First-principles data

Na3BrI2 in Immm, neutral Na monovacancy (site 2 of 2), 30-atom supercell, elemental reference states; r2SCAN+D3(BJ); formation enthalpy 4.24 eV
Pd9ZnBi2 in P4/mmm, neutral Pd antisite on the Bi site, 24-atom supercell, elemental reference states; PET-MAD-S 1.6 (machine-learned potential); formation enthalpy 1.06 eV
InAl4P4Sb in R3m, neutral P antisite on the In site, 40-atom supercell, elemental reference states; SevenNet-l3i5 (machine-learned potential); formation enthalpy 0.87 eV
Ag15InSn4 in P4/mmm, neutral Sn-on-Ag antisite (site 1 of 6), 40-atom cell, from the pure elements; BEEF-vdW (remark: doubtful: it includes the strain energy of another functional's geometry); formation enthalpy 0.59 eV
Ni7Sn8 in P2/m, neutral Sn interstitial, 30-atom cell, Ni-rich; hybrid DFT (HSE06) (remark: doubtful: it includes the strain energy of another functional's geometry); formation enthalpy 2.50 eV
MnBi2S4 in C2/m, neutral S antisite on the Mn site (site 1 of 2), 28-atom supercell, elemental reference states; PET-OMat-S (machine-learned potential) (remark: not the ground state); formation enthalpy 2.24 eV
AgInSe2O8 in C2/m, neutral interstitial Se, 36-atom supercell, elemental reference states; BEEF-vdW (remark: doubtful: it includes the strain energy of another functional's geometry); formation enthalpy 0.79 eV
Zr4NbC5 in R-3m, neutral C monovacancy (site 2 of 3), 30-atom supercell, elemental reference states; SG4 (remark: doubtful: it includes the strain energy of another functional's geometry); formation enthalpy 0.80 eV
spinel magnesium indium selenide, neutral interstitial Mg, 28-atom supercell, elemental reference states; PET-MAD-S 1.6+D3(BJ) (machine-learned potential); formation enthalpy -0.07 eV
GaAl3N4 in I-42m, neutral H in an interstitial position, 40-atom supercell, elemental reference states; optB86b-vdW (remark: doubtful: it includes the strain energy of another functional's geometry); formation enthalpy 3.36 eV
Zr4Ag in I4/mmm, neutral Zr antisite on the Ag site, 25-atom supercell, Zr-rich conditions; DFT (r2SCAN); formation enthalpy 1.25 eV
Mo4S2Se3Te3 in P1, neutral Mo monovacancy (next to 2 S, 1 Se and 3 Te), 24-atom supercell, elemental reference states; DFT (LDA) (remark: doubtful: it includes the strain energy of another functional's geometry); formation enthalpy 4.07 eV
GeSi3C3Sn in P3m1, neutral Si antisite on the Ge site (site 1 of 2), 48-atom supercell, elemental reference states; BEEF-vdW (remark: doubtful: it includes the strain energy of another functional's geometry); formation enthalpy -0.46 eV
BaLaAuTe3 in P21/m, neutral Au-on-Te antisite (next to 1 Au), 24-atom cell, from the pure elements; DFT (r2SCAN) (remark: doubtful: it includes the strain energy of another functional's geometry); formation enthalpy 2.29 eV
SrPbTeO6 in P312, neutral interstitial O, 27-atom supercell, elemental reference states; DFT (LDA) (remark: doubtful: it includes the strain energy of another functional's geometry); formation enthalpy 0.84 eV
LaAgOSe in P4/nmm, neutral interstitial La, 32-atom supercell, elemental reference states; DFT (r2SCAN); formation enthalpy 3.22 eV
Mg3Cd3S4Te2 in P3m1, neutral Cd monovacancy (next to 1 S and 3 Te), 48-atom supercell, elemental reference states; DFT (r2SCAN) (remark: doubtful); formation enthalpy 2.12 eV
Au8Cu3 in C2/m, neutral Cu monovacancy (next to 12 Au), 33-atom supercell, Cu-rich conditions; hybrid DFT (HSE06) (remark: doubtful: it includes the strain energy of another functional's geometry); formation enthalpy 0.68 eV
Hf3CuZn8 in Cm, neutral Zn monovacancy (site 2 of 4), 36-atom supercell, elemental reference states; DFT-PBEsol; formation enthalpy 1.74 eV
CuAlF6 in R-3, neutral Cu monovacancy, 32-atom supercell, elemental reference states; DFT-PBEsol; formation enthalpy 8.58 eV
NaIO3 (sodium iodate) in Pnma, neutral O monovacancy (site 2 of 2), 40-atom supercell, elemental reference states; DFT (LDA) (remark: doubtful: it includes the strain energy of another functional's geometry); formation enthalpy 1.16 eV
ZrTaCo4 in F-43m, neutral Ta antisite on the Zr site, 24-atom supercell, elemental reference states; DFT (r2SCAN); formation enthalpy 0.00 eV
KScSe2 in R-3m, neutral Se interstitial, 28-atom cell, from the pure elements; PET-MAD-S 1.6 (machine-learned potential); formation enthalpy 1.96 eV
In2Al4AsSb5 in P1, neutral Sb antisite on the In site (next to 1 As and 3 Sb), 24-atom supercell, elemental reference states; DFT-PBEsol; formation enthalpy 1.26 eV
BaCa3Pd in Pm-3m, neutral Pd vacancy, 40-atom cell, from the pure elements; hybrid DFT (HSE06) (remark: doubtful: it includes the strain energy of another functional's geometry); formation enthalpy 1.64 eV
Mg2WRh3 in P4/mmm, neutral W-on-Mg antisite, 24-atom cell, from the pure elements; r2SCAN+rVV10 (remark: doubtful: it includes the strain energy of another functional's geometry); formation enthalpy 0.47 eV
Sc4O5 in I4/m, neutral O vacancy (5-fold site), 36-atom cell, Sc-rich; hybrid DFT (HSE06) (remark: doubtful: it includes the strain energy of another functional's geometry); formation enthalpy 0.60 eV
LaScAl4 in C2/m, neutral Sc monovacancy, 36-atom supercell, elemental reference states; PET-MAD-S 1.6 (machine-learned potential); formation enthalpy 1.53 eV
PdNi3Se6 in R3, neutral Ni vacancy (site 2 of 3), 30-atom cell, from the pure elements; SevenNet-0 (machine-learned potential); formation enthalpy 1.12 eV
CaYRh2 in P4/mmm, neutral Rh vacancy, 32-atom cell, from the pure elements; hybrid DFT (HSE06) (remark: doubtful: it includes the strain energy of another functional's geometry); formation enthalpy 1.29 eV
BaAuZnIn in R3m, neutral N in an interstitial position, 32-atom supercell, elemental reference states; DFT-PBEsol; formation enthalpy -0.52 eV
V2CuAl in P4/mmm, neutral Al-on-Cu antisite, 32-atom cell, from the pure elements; DFT-PBEsol; formation enthalpy -0.35 eV